{"compound": "gas-phase dissociative electron attachment e⁻ + MeCN → CN + CH3⁻", "system": "parent molecule: acetonitrile", "method": "CCSD(T)//ωB97X-D3(BJ)", "remark": "not checked against measurements", "0 K thermochemical threshold energy [eV]": 5.15}
{"compound": "wurtzite-structure AlN with 6.25% cation-site occupancy by zirconium and 2.08% charge-compensating metal-site vacancies", "system": "(0001) growth plane, -2% biaxial strain, disorder represented by a single quasi-random Al44Zr3N48 supercell", "method": "PBEsol", "remark": "not checked against measurements", "piezoelectrically stiffened longitudinal sound velocity along the c axis [km/s]": 10.15}
{"compound": "gaseous GaMe3(OMe2)⁻", "system": "doublet, in loosely held pieces, anion of: (dimethyl ether)trimethylgallium", "method": "ωB97X-D3(BJ)", "remark": "the ion is at best metastable", "ZPVE [eV]": 5.074}
{"compound": "the gas-phase reaction Pb(OMe)2 → Pb(OMe) + OMe", "method": "PBE0-D3(BJ)", "d(Pb-O) to the leaving ligand in the reactant [Å]": 2.090, "Wiberg-Mayer bond order to the leaving group (total)": 0.79, "relaxed force constant of the bond that breaks [N/m]": 241, "total Bader charge of the departing ligand in the reactant complex [e]": -0.63, "unrelaxed electronic dissociation energy [kJ mol⁻¹]": 311}
{"compound": "SiH2Cl on CH2CHCH2-covered, Si-terminated CoSi2(111) (CH2CHCH2 coverage 6.3 nm⁻²)", "system": "slab area 1.12 × 10⁻¹⁴ cm² per cell", "method": "rev-vdW-DF2", "remark": "this method missed its lab check on clean surfaces; the surface itself rearranges; the layer rearranges into a higher form than its reference, and a lower one may exist; the search may have missed a lower arrangement of the layer", "formation energy relative to SiH4(g), HCl(g) and H2(g) [eV]": -0.35, "coverage-induced change in adsorption energy from the clean surface (positive if weaker) [eV]": 1.39}
{"compound": "reaction [MoOF3(OH)(H2O)](aq) ⇌ [MoO2F3(H2O)]⁻(aq) + H⁺(aq)", "method": "ωB97M-V/C-PCM//B3LYP-D4 with no outer waters and a literature proton hydration energy", "remark": "the same calculation in ωB97M-V/SMD missed its lab check", "acid ionization constant (pK_a) at 25 °C": -10.2}
{"compound": "rhodium silicide (RhSi)", "space_group": "P213", "system": "isolated [110] nanowire with a diameter of 0.86 nm, made, wire stoichiometry Rh15Si15, 30 atoms in the 1D unit cell, temperature 300 K, axial current flow", "method": "RPBE on rescaled r2SCAN geometries", "remark": "not checked against measurements; functionals differ widely on its moments; the k-mesh may miscount a channel", "ballistic conductance G_b [G₀]": 1.42, "Sharvin conductance per unit area [×10¹⁵ S/m²]": 0.185, "ballistic conductance per area normalized to the bulk value": 1.78, "relative conductivity σ/σ_bulk (constant-τ approximation, same τ for both)": 0.804}
{"compound": "amorphous In-Zn oxide (In:Zn = 1:2)", "system": "In atom (bonded to 6 O; 3.71 Å from the defect) at an O vacancy holding two H (charge 0; as two H on metals; the missing O was bonded to 4 In; nearest metals In at 2.3 Å, In at 2.6 Å, In at 2.6 Å, In at 2.8 Å and Zn at 3.0 Å)", "method": "r2SCAN", "remark": "such values missed their lab check, which had only other elements; a learned potential made the glass", "¹¹⁵In nuclear quadrupole coupling constant (C_Q) [MHz]": 98, "η (EFG)": 0.34}